First-principles data

α-ZrSb$_2$ / r2SCAN meta-GGA / absorption of a small sphere in water (400 to 700 nm): 10 μm²/μm³ / absorption of a small sphere in water (700 to 1350 nm): 4.0 μm²/μm³
Ga$_3$Rh$_2$Ca$_2$ (C2/m, No. 12) / r2SCAN meta-GGA / absorption of a small sphere in water (400 to 700 nm): 19 μm²/μm³ / absorption of a small sphere in water (700 to 1350 nm): 6.8 μm²/μm³